Simulation summary

Within optB88-vdW, monoclinic ordered In0.25Ga0.75Se (Cm, No. 8) (-1.6% biaxial strain in the (100) plane) is found to have a calculated smallest direct gap of 0.993 eV.
orthorhombic ZrGe2SiO8 (Cmmm, No. 65) (+1.6% biaxial strain in the (001) plane) was studied in HSE06@PBE, where its calculated smallest direct gap equals 3.957 eV.
trigonal GeBi3SbTe7 (P3m1, No. 156) (-1.2% biaxial strain in the (0001) plane) was studied in HSE06@PBE, where its calculated smallest direct gap equals 0.873 eV.
Within PBE, monoclinic In2GaAl3N6 (Cm, No. 8) (+1.5% biaxial strain in the (001) plane, other dimensions held) is found to have a calculated smallest direct gap of 1.320 eV.
trigonal ZrS2 (zirconium disulfide) (P-3m1, No. 164) was studied in HSE06@PBE, where its calculated smallest direct gap equals 2.575 eV.
AsF5 (I4/m) (-0.5% biaxial strain in the (001) plane) was studied in HSE06@PBE, where its calculated smallest direct gap equals 5.912 eV.
Within LDA, orthorhombic AlBN2 (Pmc2_1, No. 26) (+1% uniaxial strain along [100]) is found to have a calculated smallest direct gap of 4.825 eV.
Within LDA, monoclinic ordered MoS1.75Se0.25 (Cm, No. 8) (+1.6% biaxial strain in the (100) plane) is found to have a calculated smallest direct gap of 1.156 eV.
SnPb3O4 (I4mm) (+2.4% biaxial strain in the (001) plane, other dimensions held) was studied in rev-vdW-DF2, where its calculated smallest direct gap equals 1.808 eV.
Within LDA, SrCaTiSnO6 (I-4) (-0.5% biaxial strain in the (100) plane) is found to have a calculated smallest direct gap of 2.782 eV.
Experimentally, unstrained GeO2 (rutile, P42/mnm) has a band gap of 4.68 eV. tetragonal germanium dioxide (+0.5% biaxial strain in the (001) plane) was studied in PBEsol, where its calculated smallest direct gap equals 1.516 eV.
Experimentally, BaTiO3 (P4mm) has a smallest direct gap of 3.13 eV (tetragonal, single crystal, 298 K, from k^2 extrapolation, optical absorption edge). tetragonal perovskite barium titanate was studied in HSE06, where its calculated smallest direct gap equals 3.712 eV.
monoclinic PbLa2ZrO6 (P2_1/c, No. 14) was studied in HSE06@PBE, where its calculated smallest direct gap equals 1.947 eV.
tetragonal ordered BaZr0.5Ti0.5O3 (P4/mmm, No. 123) was studied in r2SCAN, where its calculated smallest direct gap equals 2.437 eV.
Within HSE06@PBE, GeSi3O8 (C2/m) (+1% biaxial strain in the (100) plane) is found to have a calculated smallest direct gap of 5.332 eV.
hexagonal In2ZrN2S2 (P-6m2, No. 187) (at 4 GPa) was studied in HSE06, where its calculated smallest direct gap equals 0.192 eV.